{"formula": "SbNbCl₄I₄", "sg": "Pmmm", "xc": "rev-vdW-DF2", "remark": "doubtful: the cells may differ in a second way, such as a distortion that only some of them made, so their differences needn't come from the stated change", "near-Fermi-level density of states (DOS, window half-width ≈ 0.4 eV) [states/eV per atom]": 0.306, "total energy with respect to the Imm2-ordered phase [meV per atom]": 36.50}